Computed values

[GGA-PBEsol] Y6NiGe2 (P-62m), -1% biaxial strain in the (10-10) plane: mean atomic volume = 23.7 Å³/atom
[HSE] Pb3V2O7 (I4/mmm): largest local magnetic moment (spin contribution) = 1.110 μ_B